Computed values

[r2SCAN meta-GGA] MgHfN2 [R-3m], (10-10) surface, 5.5 Å film: workfunction = 4.12 eV
[r²SCAN+SOC] Ba2SrAg [Pnma], (100) surface, 8.5 Å film: workfunction = 2.21 eV
[r²SCAN+D3(BJ)-ATM] MgLa2Al [P4/mmm], (110) surface, 5.3 Å film: workfunction = 3.23 eV
[HSE06 hybrid DFT] PbSnTe2 [R-3m], (11-20) surface plane, 6.7 Å thick layer: workfunction = 4.25 eV